Computed values

1. e + FeF → Fe+ + F- + e (ion-pair production, gas phase): r2SCAN-D4//ωB97X-D3(BJ) (remark: not checked against measurements; a ground state's spin is unsure) thermodynamic energy threshold E_thr at 0 K 9.51 eV
2. the gas-phase dissociative electron attachment e⁻ + TiCpH2 → TiH2 + Cp⁻: PBE0-D3(BJ)//ωB97X-D3(BJ) (remark: not checked against measurements) thermodynamic energy threshold E_thr at 0 K 2.30 eV
3. gas-phase dissociative electron attachment e⁻ + MoEt → Mo⁻ + C2H5: CCSD(T)//ωB97X-D3(BJ) (remark: not checked against measurements) thermodynamic energy threshold E_thr at 0 K 1.15 eV
4. gas-phase dissociative ionization e⁻ + SnMe3Ph → SnMe3 + Ph⁺ + 2 e⁻: B2GP-PLYP-D3(BJ)//ωB97X-D3(BJ) (remark: not checked against measurements) thermodynamic energy threshold E_thr at 0 K 11.66 eV
5. gas-phase electron-impact dissociative ionization e + WH2Cl → WHCl⁺ + H + 2e: B2GP-PLYP-D3(BJ)//ωB97X-D3(BJ) (remark: not checked against measurements) thermodynamic energy threshold E_thr at 0 K 11.04 eV
6. gas-phase dissociative electron attachment e⁻ + TeEtCl → TeEt + Cl⁻: ωB97M-V//ωB97X-D3(BJ) (remark: not checked against measurements) thermodynamic energy threshold E_thr at 0 K -0.93 eV
7. gas-phase negative ion formation via e⁻ + ReF4 → ReF3⁻ + F: B2GP-PLYP-D3(BJ)//ωB97X-D3(BJ) (remark: not checked against measurements) thermodynamic energy threshold E_thr at 0 K 2.71 eV
8. the gas-phase dissociative ionization e⁻ + CuCl(PH3) → CuCl⁺ + PH3 + 2 e⁻: CCSD(T)//ωB97X-D3(BJ) (remark: not checked against measurements) thermodynamic energy threshold E_thr at 0 K 11.98 eV
9. the gas-phase dissociative electron attachment e⁻ + SnF2I → SnFI + F⁻: ωB97M-V//ωB97X-D3(BJ) (remark: not checked against measurements) thermodynamic energy threshold E_thr at 0 K -0.36 eV
10. gas-phase dissociative ionization e⁻ + ZrCpMe2 → ZrCpMe + CH3⁺ + 2 e⁻: r2SCAN-D4//ωB97X-D3(BJ) (remark: not checked against measurements) thermodynamic energy threshold E_thr at 0 K 12.92 eV
11. the gas-phase dissociative electron attachment e⁻ + GeMe3(NEt2) → GeMe3 + NEt2⁻: ωB97M-V//ωB97X-D3(BJ) (remark: not checked against measurements) thermodynamic energy threshold E_thr at 0 K 2.52 eV
12. gas-phase ion-pair formation e⁻ + GeMe(OMe) → Ge(OMe)⁺ + CH3⁻ + e⁻: PBE0-D3(BJ)//ωB97X-D3(BJ) (remark: not checked against measurements) thermodynamic energy threshold E_thr at 0 K 9.34 eV